DFT results

[r2SCAN] N on O's site with added F near the interface of amorphous SiO2 on amorphous InGaZnO4, 3.0 Å into the amorphous InGaZnO4 from interface 1 (remark: one site in one model; one charge is only metastable; the glass itself may hold the carrier; includes a wider rearrangement of the stack; an unsure charge correction; its depth differs with its charge; the same calculation in HSE06 missed its lab check): transition level above valence band of amorphous InGaZnO4 (+6/+4) = -0.78 eV, transition level above valence band of amorphous InGaZnO4 (+4/-2) = 1.63 eV